First-principles data

optB86b-vdW gives GeSe (space group P21/m, monoclinic) a ρ of 5.35 g/cm³ and an energy relative to competing phases of 20 meV per atom. In experiments on GeSe (orthorhombic, Pnma), the density is 5.6 g/cm³ (298 K).

r²SCAN predicts that Ba6Lu4O10(O2)3 (space group P-1) has a ρ of 6.88 g/cm³ and a cohesive energy of 5.70 eV atom⁻¹.

r²SCAN gives RuGaO3 (space group P-1, triclinic) (spin-unpolarized) a ρ of 7.13 g/cm³ and a cohesive energy of 4.96 eV atom⁻¹.

r²SCAN gives Ba2Sr2BeO5 (space group Cmcm) a ρ of 5.23 g/cm³, an energy relative to competing phases of 81 meV per atom and a cohesive energy of 5.40 eV atom⁻¹.